Calculations on MgHfRuPt [F-43m] with AM05 yield an E_f of -0.71 eV atom⁻¹.

With PET-MAD-S 1.6 (machine-learned potential), we obtain for BaMgAg2Zn [Imm2] a volume of 24.6 Å³ per atom.

With HSE06+D3, we obtain for AsOF [P-1] a calculated band gap Eg of 4.93 eV.

Calculations on BaPbSe2 [P6_3/mmc] (in the BaCaSe2 lattice) with SG4 (remark: without LO-TO splitting) yield a highest Γ-point phonon frequency of 179 cm-1.